{"compound": "(Hf, C)-codoped zb-AlN (Hf on 2.08% of cation sites, C on 2.08% of anion sites)", "system": "σ = 0, single SQS configuration, Al47HfCN47", "method": "r2SCAN+rVV10", "effective coordination number (ECN) of C": 3.9, "mean bond distance of C to its bonded neighbours [Å]": 1.946}